Calculated properties

* h-BN, C–Mg defect pair (CB–MgB), at the measured lattice, charge +1, spin 1/2, about C1 symmetry, nucleus: B with 3 N at 1.43 to 1.46 Å, 1.43 Å from the atom with the most spin: r²SCAN on HSE06 geometries (remark: in a test radical the isotropic part was over 25% off the all-electron value) ¹¹B Fermi contact term A$_{iso}$ -11.2 MHz, dipolar hyperfine coupling T of ¹¹B (A∥ = a$_{iso}$ + 2T) 4.92 MHz
* gaseous SiHMe(OEt)2, name: diethoxy(methyl)silane (DEMS): G0W0@ωB97X-D3(BJ)//ωB97X-D3(BJ) (remark: not checked against measurements) ionization energy of occupied level 15, counted from the highest, degenerate levels grouped 20.6 eV, ionization energy of occupied level 16, counted from the highest, degenerate levels grouped 22.6 eV, ionization energy of occupied level 17, counted from the highest, degenerate levels grouped 24.2 eV, ionization energy of occupied level 18, counted from the highest, degenerate levels grouped 31.0 eV
* SiHF$_2$* on Si-terminated ZrSi$_2$(021) (c < a < b): rev-vdW-DF2 (remark: this method missed its lab check) ΔE$_{form}$ with HF, SiH$_4$ and H$_2$ gases as the energy reference -3.37 eV
* reaction Mo((CH3)3CN)2(N(CH3)2)2* → Mo((CH3)3CN)2(N(CH3)2)* + N(CH3)2* on Si-terminated tetragonal MoSi2(112) precovered with 1.8 (CH3)3CN per nm², simulation cell of 1.65 nm² in the surface plane: harmonic transition-state theory on optB88-vdW//rev-vdW-DF2 (remark: the same calculation in rev-vdW-DF2 missed its lab check on clean surfaces' barriers; the barrier may be far too high, as the path may not begin at the reactant's lowest pose; the surface itself rearranges; the layer rearranges into a higher form than its reference, and a lower one may exist; may be too fast, as any rise to the separated fragments isn't counted) log10(reaction probability per collision from the gas) at 300 °C, site blocking by the layer ignored -6.6
* clean Si(001)-2×1 with +3.0% in-plane biaxial strain, reaction Bi (second layer) + Si (top layer) → Bi (top layer) + Si (second layer) (direct exchange between the top two layers; the two bonded atoms swap places directly, with no adatom or vacancy to help), 2.51 nm² slab cell: RPBE//r²SCAN+rVV10 (remark: not checked against measurements; a bare dimer is flat rather than buckled in some state; on this stretched face a flat dimer may be lower) ΔE$_{rxn}$, product at the best site found -1.30 eV
* Si$_2$H$_6$* + F* → SiH$_3$SiH$_2$* + HF* reaction on the (131) facet of C54-phase TiSi$_2$ (Si/Ti-terminated, a < b < c): harmonic transition-state theory on r²SCAN+rVV10//rev-vdW-DF2 (remark: the same calculation in rev-vdW-DF2 missed its lab check on barriers; an adsorbate has partly split) 300 °C reverse rate constant per site at unit coverages, log10(k/s⁻¹) 0.7
* Si-O hydrolysis of SiF$_3$-OZr(OH)$_3$(aq) by H2O (Zr silicate cluster), associative mechanism in pure water, 3 extra explicit H2O, alternative to the lowest-energy path found: r²SCAN-D4/SMD//B3LYP-D4 (remark: this method missed its lab check; the metal has fewer neighbors than in many solids, so may react far more easily than its film; the metal may hold too few waters; forms with a further bridge, which can be much lower, were left out) largest free energy barrier at 25 °C measured from the reactants or any preceding minimum 46.2 kJ mol⁻¹
* hexagonal molybdenum phosphide MoP [P$\bar{6}$m2, no. 187], interstitial Fe (Fe$_{\mathrm{i}}$): DFT (r2SCAN) net Bader charge of iron -0.23 e, atomic magnetic moment of iron 1.12 μ_B, relaxation volume 12.9 Å³, shortest iron-phosphorus distance 2.05 angstrom, shortest iron-molybdenum distance 2.54 angstrom
* alpha-quartz SiO2 [P3221], Zr on Si's site next to interstitial Cu, charge 0, spin 1/2, about C1 symmetry, nucleus: Zr with 4 O at 1.93 to 2.00 Å and 1 Cu at 2.61 Å, part of the defect, 2.61 Å from the atom with the most spin: hybrid DFT (HSE06) (remark: hardly checked against measurements for such a metal; this charge is never the stable one; the isotropic part is numerically unsure by about 3 MHz; the isotropic part lacks core polarization) a$_{iso}$(⁹¹Zr) -168 MHz
* CH3CHI adsorbed on Ru(0001) precovered with 1.3 dmbd per nm², 1.59 nm² cell, dmbd: 2,3-dimethylbutadiene: RPBE//rev-vdW-DF2 (remark: the same calculation in rev-vdW-DF2 missed its lab check on clean surfaces; the clean surface's cell may differ in width) adsorption energy penalty vs. the clean surface (positive = weaker binding) 0.03 eV
* SiMe2(NMe2)2 adsorbed on bare monoclinic HfO2(001), adsorbed without dissociation, 0.95/nm²: r²SCAN+rVV10 (remark: the surface is metastable, as it has a lower form; a bond of the surface opens) min. d(N–Hf), adsorbate N to surface Hf 2.32 angstrom, largest Δd(Si-N) on adsorption 0.115 angstrom, largest Δd(C-N) on adsorption 0.052 angstrom, largest Δd(Si-C) on adsorption -0.015 angstrom
* the sublimation 1/2 Hf2(thd)2(OiPr)6(s) → HfC20H40O5(g), molecular crystal, space group P-1, 1 formula unit per primitive cell, an ordered model of a disordered crystal: rev-vdW-DF2 (remark: this method missed its lab check on differences between like compounds; this functional's sublimation energies depend on the pseudopotentials) electronic energy change on sublimation (no vibrational terms) 204.6 kJ mol⁻¹, solid-to-gas enthalpy change at 298 K 200.9 kJ mol⁻¹
* Rh(acac)(CO)$_2$ adsorbed on the (211) surface of Rh precovered by Si at 4.5 per nm², 1.78 nm² cell, acac: acetylacetonate: rev-vdW-DF2 minimum bond length from adsorbed-species rhodium to surface silicon 2.37 angstrom, shortest Rh(adsorbate)–Rh(surface) bond length 2.67 angstrom, minimum bond length from adsorbed-species carbon to surface rhodium 2.02 angstrom, minimum bond length from adsorbed-species oxygen to surface silicon 1.69 angstrom, minimum bond length from adsorbed-species oxygen to surface rhodium 2.05 angstrom, r$_{max}$(C–C), adsorbate-internal bonds 1.52 angstrom
* beta-Ga$_2$O$_3$, Co at the Ga position (CoGa), 6-coordinate Ga site, mean Ga–O bond length 2.00 Å, spin-only moments 0 μB (charge 0) and 1 μB (charge -1), charge -1 in a higher-lying local minimum: hybrid DFT (HSE06) (remark: the spin is unsure; a lower electronic state was found; a real capture probably passes through an excited state; such barriers missed their lab check, and real ones can be far lower) classical barrier for electron capture at charge state 0 (configuration-coordinate diagram) 0.04 eV, Marcus electron-capture barrier, q = 0 0.04 eV
* amorphous In-Zn oxide (In:Zn = 1:2), O atom (of a hydroxyl; neighbours Zn at 1.93 Å (which has 4 O), In at 2.27 Å (7 O), Zn at 2.36 Å (5 O); H at 0.986 Å; 0.99 Å from the defect) at interstitial H (charge -1; as a hydroxyl; nearest metals Zn at 2.2 Å, Zn at 2.4 Å, Zn at 2.5 Å, In at 2.7 Å and In at 2.7 Å): DFT (r2SCAN) (remark: such values missed their lab check; a learned potential made the glass; metals trap two of the electrons, and in HSE06 such forms are almost never as stable as charge +1; includes a lasting rearrangement of the glass) ¹⁷O NMR quadrupolar coupling parameter C_Q -4.58 MHz, η (EFG) 0.61
* Si-O bond breaking by H2O, with assistance from H$_3$PO$_4$, in the water-solvated SiF$_3$-OSi(OSiH$_3$)$_3$ cluster model of SiO$_2$, 1 M etchant, 3 more waters treated explicitly, associative channel: ωB97M-V/SMD//B3LYP-D4 (remark: this method missed its lab check) contribution of the gas-phase electronic energy to Δ‡G at T = 25 °C -63.9 kJ mol⁻¹, continuum solvation contribution to the Gibbs energy of activation at 25 °C 24.4 kJ mol⁻¹, ZPE contribution to ΔG‡ at 25 °C 7.2 kJ mol⁻¹, ΔH$_{therm}$ contribution to ΔG‡(25 °C) -2.0 kJ mol⁻¹, -TΔS term in the Gibbs free energy barrier at 25 °C 65.4 kJ mol⁻¹
* Mo_Ni substitutional defect at the (011) twin boundary of MnP-type NiSi, GB solute coverage = 1.51 atoms nm⁻²: DFT-PBEsol (remark: not checked against measurements) energy of segregation from the same kind of site in bulk NiSi to the most stable site (negative if bound) -0.16 eV
* GaN(0001) with 75% OH and 25% H$_2$O on the top-layer Ga sites, C atom (in C5HF6O2, which has no bond to the surface; bonded to O and 2 C; one of 2 alike) of reacted hexafluoroacetylacetone (enol) (split into C5HF6O2 (with no bond to the surface) and H (on O)), 0.95 nm⁻² coverage: r²SCAN on r²SCAN+rVV10 geometries (remark: the slab has an unscreened polarization field; the surface is metastable, as it has a lower form; other products may be lower) ground-state partial charge on C from Bader analysis 0.94 e
* CdTe (F-43m) with As on 3.12% of the Te sites (4.5×10²⁰ cm⁻³), periodic array of neutral dopants, at the undoped r2SCAN+rVV10 lattice, no spin-orbit coupling: TASK on r²SCAN geometries (remark: not checked against measurements) E$_V$ − E$_F$ (undoped host with the same number of holes in jellium) 0.127 eV
* IrSi [Pnma], interstitial Ge: DFT (r2SCAN) (remark: not checked against measurements; a lower, disordered structure isn't counted; it pushes an atom of Si off its site) Ge defect formation energy (reference: elemental bulk Ge) 2.43 eV
* alpha-phase Al$_2$O$_3$ with a clean exposed (1$\bar{1}$02) plane, ordered monolayer of the phosphonic acid C8H19O3P (R-PO(OH)2 → RPO3H* + H*, R = octyl, H* on a surface anion): rev-vdW-DF2 (remark: this kind of calculation missed its lab check; at one density or more, protons moved, so the layer isn't quite the equation's product) grafting density that minimizes the energy per molecule (candidates 2.74 and 4.11) 4.11 molecules/nm²
* Si$_{52}$N$_{56}$H$_{16}$ supercell representing Si-rich amorphous SiN:H with 13 at% H, one NH3 molecule, most stable site in a single supercell, center 2.41 Å from the nearest unperturbed host atom, shortest guest–host distance d(H–H) = 2.11 Å, static: r²SCAN+rVV10 (remark: the glass is a bond-switching model; for the intact gas, which may also react with the glass) 7th highest harmonic eigenfrequency of the guest with the glass immobilised 410 cm⁻¹, 8th highest harmonic eigenfrequency of the guest with the glass immobilised 340 cm⁻¹, 9th highest harmonic eigenfrequency of the guest with the glass immobilised 230 cm⁻¹, 10th highest harmonic eigenfrequency of the guest with the glass immobilised 180 cm⁻¹, 11th highest harmonic eigenfrequency of the guest with the glass immobilised 150 cm⁻¹, 12th highest harmonic eigenfrequency of the guest with the glass immobilised 120 cm⁻¹
* B substituting for Si at the coincidence interface of tetragonal WSi2(110) with Ta-terminated WC-type TaN(0001), one solute atom per 0.71 nm², matched at 4:9 surface cells, rotated by 0.2°, TaN strained by 3.1% and 2.3%: DFT (r2SCAN) (remark: not checked against measurements; an idealized interface, with no sites tried inside the TaN; the host has moments that may be an artifact; the conductor would break within itself first) bulk-to-surface segregation energy (substitutional in WSi$_2$ to the TaN fracture face, negative when the surface is preferred) -0.61 eV
* clean (110) surface of tungsten, band of the antisymmetric C-H stretch of CH2 bonded to C and S (mixed with the antisymmetric C-H stretch of CH3 bonded to C; one mode per cell) at the reacting site after the step EtSH → SEt* + H* (EtSH dissociates at a bond to H), lateral cell size 1.1 nm²: r²SCAN+rVV10 (remark: the product may have lower forms) mean length of the bonds involved in the stretch 1.092 angstrom, Cartesian harmonic force constant k coupling the two atoms along their bond 30.6 eV/Å², contribution of the assigned motion to the band 77 %